First-principles data

According to HSE06, the (120) CaGeO3 perovskite surface (space group Pnma, No. 62) (top layer O, then O and Ca2Ge2O2, from the bulk band edges) has an electron affinity of 4.1 eV.

According to r2SCAN+U, the (11-1) alpha-MoNiO4 surface (top layer 2 O, then O, from the bulk band edges) has an electron affinity of 4.0 eV.

According to r2SCAN+U, the (010) surface of Ca2CrNbO6 (space group P21/c) (ending in 2 O over Ca, from the bulk band edges) has an electron affinity of 3.4 eV.

At the r²SCAN level, the (11-20) 14H-SiC surface (top layer SiC, then SiC, from the bulk band edges) shows an electron affinity of 4.0 eV. When SiC (6H, P63mc) is measured, the electron affinity is 3.3 eV.

According to r²SCAN, the (010) Al2SrS4 surface (space group Cccm, No. 66) (top layer a half layer of Sr, then S, from the bulk band edges) has an electron affinity of 0.4 eV.

According to HSE06, the (100) surface of SrO2 (space group Pnma) (ending in SrO2 over SrO2, from the bulk band edges) has an electron affinity of 0.5 eV.

At the r2SCAN+U level, the (10-10) Ga5MnLa3O14 surface (space group P321, No. 150) (top layer O, then La, from the bulk band edges) shows an electron affinity of 3.6 eV.

According to HSE06, the (11-2) Al2GaCu3Se6 surface (space group C2, No. 5) (top layer 3 Se, then Ga2Al, 3 Se and 3 Al, from the bulk band edges) has an electron affinity of 4.0 eV.

At the HSE06 level, the (001) MnSrBaSe3 surface (space group Pnma, No. 62) (top layer Sr, then Se, from the bulk band edges) shows an electron affinity of 2.3 eV.

At the HSE06 level, the (101) scheelite-type VScO4 surface (space group I41/a, No. 88) (top layer O, then O, V and O, from the bulk band edges) shows an electron affinity of 6.3 eV.

At the HSE06 level, the (110) NiSeO4 surface (space group Cmcm, No. 63) (top layer O, then Se and 2 O, from the bulk band edges) shows an electron affinity of 6.6 eV.

At the r2SCAN+U level, the (001) CrCaBaF7 surface (space group P2/c, No. 13) (top layer 3 F, then Ba, from the bulk band edges) shows an electron affinity of 1.9 eV.

At the HSE06 level, the (10-10) CrPrTeO6 surface (space group P-31c, No. 163) (top layer Cr (out of CrTe), then a half layer of O, a half layer of O, Te (out of CrTe) and Pr2O4, from the bulk band edges) (remark: 4f levels left out) shows an electron affinity of 2.3 eV.

According to HSE06, the (0001) IrAl2In2Ba5O13Cl surface (space group P63/mmc, No. 194) (top layer a half layer of BaOCl, then Al, from the bulk band edges) has an electron affinity of 4.0 eV.

According to r²SCAN, the (101) IrSnCuS4 surface (space group Imma, No. 74) (top layer Sn, then Cu, from the bulk band edges) has an electron affinity of 3.4 eV.

According to HSE06, the (0001) ScBiTeO6 surface (space group P-31c, No. 163) (top layer a half layer of Bi, then 3 O, from the bulk band edges) has an electron affinity of 2.6 eV.